hexagonal LaCl3 (P63/m), -4.5% biaxial strain in the (0001) plane
functional: GGA-PBEsol
energy relative to the unstrained cell: 16.67 meV/atom
mean in-plane stress, positive in tension: -2.258 GPa

InAl2PAs2 (P3m1), -0.75% uniaxial strain along [1-100]
functional: GGA-PBEsol
energy relative to the unstrained cell: 0.409 meV/atom
uniaxial stress, positive in tension: -0.720 GPa